Formula	Symmetry	Theory	Modulus of rigidity (G) [GPa]	Modulus of elasticity in tension [GPa]
NaCl-type GdS	-	r²SCAN	48	123
lutetium scandium arsenide (LuScAs2)	R-3m	r²SCAN	62.4	152